## pseudobrookite-type Ga₂TiO₅
r²SCAN, harmonic results
min. optical phonon freq. at Γ (DFT-r2SCAN, neg. if imag.): 85 cm-1
max. phonon frequency at q = 0 (r2SCAN, without NAC): 841 cm-1
lowest cell-doubling phonon frequency (r2SCAN, negative if imaginary): -22 cm-1
max. imag. phonon freq. (r2SCAN, listed as negative, 0 if none): -22 cm-1
maximum phonon energy ħω_max (r²SCAN): 871 cm-1

## Na₂Sr₂Cd₁₅ in R3̄m
r²SCAN, for the best-conducting or the mean polarisation results
first plasmon energy E_p (best-conducting or mean polarisation): 8.32 eV

## ZrSeS in P2₁/m
r²SCAN+rVV10 results
ρ: 4.59 g cm⁻³
energy relative to competing phases: 2 meV per atom
E_coh per atom: 5.60 eV per atom

## YNiGe₃ in Cmmm, compare: mixture
LDA results
volume in the local-density approximation: 17.03 Å³ per atom
E_f (LDA): -0.682 eV per atom

## ordered Cd₀.₂Zn₀.₈Se in I4̄m2
r2SCAN results
shear modulus: 26 GPa
modulus of elasticity in tension: 68 GPa

## MgCdZn2O4 in Pmn21, (100) surface
r2SCAN results
surface energy σ: 1.18 J/m²

## TiV₂Mn in Immm
r2SCAN results
ρ: 6.45 g cm⁻³
energy relative to competing phases: 54 meV per atom
E_coh per atom: 4.38 eV per atom
DOS(E_F): 1.00 per eV per atom

## Bi₄Al₇CrO₁₈ in P2
r2SCAN results
ρ: 6.25 g cm⁻³
energy relative to competing phases: 0 meV per atom
E_coh per atom: 5.55 eV per atom